Computed values

Compound; Symmetry; System; Functional; Remark; Result
cubic MnAl; Pm-3m, #221; (110)-oriented surface, 14.4 Å film; DFT-r2SCAN; -; "mean density of states in a window of roughly ±0.2 eV centred on E_F 0.472 states/eV per atom; electron spin polarization in an energy window around E_F -40.20 %; largest atomic spin magnetic moment 3.908 Bohr magnetons"
monoclinic Pt4Ag; C2/m, #12; (110)-oriented surface, 7.8 Å film; TM; -; mean density of states in a window of roughly ±0.2 eV centred on E_F 1.527 states/eV per atom
Sc2InN; Cmcm; (001) surface, 4.5 Å film; r2SCAN+D3(BJ)-ATM; -; mean density of states in a window of roughly ±0.2 eV centred on E_F 0.551 states/eV per atom
orthorhombic NbW; Amm2, #38; -; SOGGA; -; mean density of states in a window of roughly ±0.2 eV centred on E_F 0.655 states/eV per atom
tetragonal LaIr2B2C; I4/mmm, #139; -; DFT-HSE06; -; mean density of states in a window of roughly ±0.2 eV centred on E_F 0.314 states/eV per atom
Co; -; (0001) slab, about 10 Å thick, with Fe for the outermost Co; DFT-r2SCAN; -; "mean density of states in a window of roughly ±0.2 eV centred on E_F 0.990 states/eV per atom; electron spin polarization in an energy window around E_F -72.86 %; largest atomic spin magnetic moment 2.898 Bohr magnetons"
monoclinic Co2Ge3; C2/c, #15; (010)-oriented surface, 9.9 Å film; DFT (LDA); -; mean density of states in a window of roughly ±0.2 eV centred on E_F 0.475 states/eV per atom
Ti2MoAl; P4/mmm; (110) surface, 13.7 Å film; r2SCAN+SOC; -; mean density of states in a window of roughly ±0.2 eV centred on E_F 0.893 states/eV per atom
RuCo2Ni; R3m; (11-20) surface, 6.3 Å film; DFT-r2SCAN; -; "mean density of states in a window of roughly ±0.2 eV centred on E_F 1.018 states/eV per atom; electron spin polarization in an energy window around E_F -32.84 %; largest atomic spin magnetic moment 2.124 Bohr magnetons"
tetragonal V8W; I4/mmm, #139; -; DFT-r2SCAN; -; mean density of states in a window of roughly ±0.2 eV centred on E_F 1.478 states/eV per atom
monoclinic Hf2Ta3; C2/m, #12; (001)-oriented surface, 14.5 Å film; DFT-r2SCAN; -; mean density of states in a window of roughly ±0.2 eV centred on E_F 1.119 states/eV per atom
tetragonal PtTe; P42/mmc, #131; (101)-oriented surface, 6.8 Å film; DFT-r2SCAN; -; mean density of states in a window of roughly ±0.2 eV centred on E_F 0.541 states/eV per atom
monoclinic FePt3Ga; C2/c, #15; -; HSEsol; -; "mean density of states in a window of roughly ±0.2 eV centred on E_F 0.289 states/eV per atom; electron spin polarization in an energy window around E_F -22.51 %; largest atomic spin magnetic moment 3.675 Bohr magnetons"
Mg3Ga2Al; -; (010) slab, about 7 Å thick ({001} on the underlying tetragonal axes); PBEsol+D3(BJ); -; mean density of states in a window of roughly ±0.2 eV centred on E_F 0.433 states/eV per atom
rhombohedral Fe2PtNi; R-3m, #166; (10-10)-oriented surface, 5.3 Å film; DFT-r2SCAN; -; "mean density of states in a window of roughly ±0.2 eV centred on E_F 0.846 states/eV per atom; electron spin polarization in an energy window around E_F -61.21 %; largest atomic spin magnetic moment 3.214 Bohr magnetons"
monoclinic Au2Ag8Zn; C2/m, #12; (001)-oriented surface, 12.3 Å film; DFT (LDA); -; mean density of states in a window of roughly ±0.2 eV centred on E_F 0.272 states/eV per atom
tetragonal Rh3Cu; I4/mmm, #139; (100)-oriented surface, 7.5 Å film; optB88-vdW; -; mean density of states in a window of roughly ±0.2 eV centred on E_F 1.801 states/eV per atom
tetragonal Mg4ZnGa; P4/mmm, #123; (110)-oriented surface, 6.9 Å film; vdW-DF-C09; doubtful; mean density of states in a window of roughly ±0.2 eV centred on E_F 0.456 states/eV per atom
orthorhombic VNbO4; Cmm2, #35; (010)-oriented surface, 10.0 Å film; optB88-vdW; -; "mean density of states in a window of roughly ±0.2 eV centred on E_F 0.435 states/eV per atom; electron spin polarization in an energy window around E_F 91.10 %; largest atomic spin magnetic moment 1.580 Bohr magnetons"
Zr2Ti3Ge4; P21/c; (010) surface, 6.9 Å film; HSEsol; -; mean density of states in a window of roughly ±0.2 eV centred on E_F 0.566 states/eV per atom
trigonal Co2NiSi3; P-3m1, #164; -; OFR2; -; mean density of states in a window of roughly ±0.2 eV centred on E_F 0.447 states/eV per atom
tetragonal Hf3Cu; P4/mmm, #123; (110)-oriented surface, 11.0 Å film; rVV10; -; mean density of states in a window of roughly ±0.2 eV centred on E_F 1.235 states/eV per atom
UPtSn; P-62m; (10-10) surface, 6.3 Å film; DFT-PBEsol; -; "mean density of states in a window of roughly ±0.2 eV centred on E_F 2.512 states/eV per atom; electron spin polarization in an energy window around E_F 71.93 %; largest atomic spin magnetic moment 2.360 Bohr magnetons"
monoclinic PtPd5; C2/m, #12; -; optB86b-vdW; -; mean density of states in a window of roughly ±0.2 eV centred on E_F 2.141 states/eV per atom